First-principles data

r2SCAN gives O vacancy decorated with 2 H atoms near the (001) interface of monoclinic HfO2 on amorphous SiO2 (0.2 Å into the monoclinic HfO2 from interface 1) (remark: one site in one model; shallow levels aren't counted; the passivant doesn't stay bonded at the defect; the defect moves or rebonds away from this site; a nearby site is lower; a lower state of another sort isn't counted; includes a wider rearrangement of the stack) a stable charge with the Fermi level at the VBM of monoclinic HfO2 of 4 e and a stable charge with the Fermi level at the CBM of monoclinic HfO2 of -2 e.